First-principles data

When tetragonal LiHg2TlS4 (No. 121) is calculated with AM05, the theoretical electronic band gap is 0.43 eV.

We ran DFT (PBEsol) on triclinic Ta4Zr (No. 2) and found that its theoretical electronic band gap is 0.00 eV.